DFT results

A substitutional Au dopant next to a substitutional Sn dopant in silicon (Si) (lowest-energy configuration for each charge state) was studied in DFT-HSE06 (remark: the spin is unsure), where its variation in defect formation energy with Fermi level at the top of the valence band, charge state +1, isotropic volume change of -1.5% equals 127 meV, its variation in defect formation energy with Fermi level at the top of the valence band, charge state +1, isotropic volume change of +1.5% equals -124 meV, its E<sub>f</sub>(ε) − E<sub>f</sub>(0) for charge state q = +1 with E<sub>F</sub> at the VBM, biaxial strain ε = -2% in the (001) plane, most favorable orientation equals -24 meV, its E<sub>f</sub>(ε) − E<sub>f</sub>(0) for charge state q = +1 with E<sub>F</sub> at the VBM, biaxial strain ε = +2% in the (001) plane, most favorable orientation equals -199 meV, its formation energy at -1% strain under [110] uniaxial stress relative to the unstrained crystal, charge state +1, energetically most favourable orientation, Fermi level at the valence band maximum equals 48 meV and its formation energy at +1% strain under [110] uniaxial stress relative to the unstrained crystal, charge state +1, energetically most favourable orientation, Fermi level at the valence band maximum equals -123 meV.
Within DFT-HSE06, Al on Si's site next to Cl on C's site in 4H-SiC (space group P63mc) (in its lowest form at each charge) (remark: not checked against measurements) is found to have a variation in defect formation energy with Fermi level at the top of the valence band, charge state +2, isotropic volume change of -1.5% of 272 meV, a variation in defect formation energy with Fermi level at the top of the valence band, charge state +2, isotropic volume change of +1.5% of -269 meV, a change in defect formation energy at -2% biaxial strain in the (001) plane for charge state +2, with the Fermi level at the VBM of 938 meV, a change in defect formation energy at +2% biaxial strain in the (001) plane for charge state +2, with the Fermi level at the VBM of -588 meV, a formation energy at -1% strain under [100] uniaxial stress relative to the unstrained crystal, charge state +2, energetically most favourable orientation, Fermi level at the valence band maximum of 286 meV and a formation energy at +1% strain under [100] uniaxial stress relative to the unstrained crystal, charge state +2, energetically most favourable orientation, Fermi level at the valence band maximum of -84 meV.